Computed values

Within evGW0@PBEsol, HfSn₂S₅Se (Cm) is found to have a computed smallest direct gap of 1.735 eV.
Within HSE, LiBaSb (P6₃/mmc) is found to have a computed smallest direct gap of 1.466 eV.
Within evGW@r2SCAN, Sr₂IrH₅ (I4mm) (+3.6% [001] uniaxial strain) is found to have a computed smallest direct gap of 1.982 eV.
Within HSE, CsKIn₂O₂ (Cm) is found to have a computed smallest direct gap of 1.944 eV.
BeScAlSe₄ (I-4) was studied in HSE, where its computed smallest direct gap equals 3.248 eV.
PbCaS₂ (R-3m) was studied in HSE, where its computed smallest direct gap equals 2.420 eV.
Within HSE12s, Al4PAs2Sb (R3m) (at 6 GPa) is found to have a computed smallest direct gap of 1.523 eV.
defect chalcopyrite zinc aluminum telluride (in the CdAl₂Te₄ lattice) was studied in HSE06@PBE, where its computed smallest direct gap equals 2.263 eV.
Within DD-PBE0, In₂Al₂AsSb₃ (P-4m2) is found to have a computed smallest direct gap of 0.688 eV.
Within GGA-PBEsol, CdGa4As4Se (R3m) is found to have a computed smallest direct gap of 0.248 eV.
Within r2SCAN0, CuGa₃Sb₂Se₂ (P-4m2) is found to have a computed smallest direct gap of 1.225 eV.
Within HSE, monoclinic calcium carbide-II is found to have a computed smallest direct gap of 3.987 eV.
Within HSE, Sr₂OIBr (Ima2) is found to have a computed smallest direct gap of 4.700 eV.
Sr₂AgAuO₄ (C2/m) (+1% biaxial (100) strain at constant perpendicular cell length) was studied in HSE, where its computed smallest direct gap equals 1.951 eV, its energy relative to the unstrained cell equals 1.807 meV/atom and its mean in-plane stress, positive in tension equals 1.820 GPa.
Ag₂HgGeSe₂Te₂ (Fmm2) (in the Ag₂HgSnSe₂Te₂ lattice) was studied in HISS, where its computed smallest direct gap equals 0.486 eV.
Cu₂SOH₂ (Pmn2₁) was studied in B3LYP, where its computed smallest direct gap equals 2.943 eV.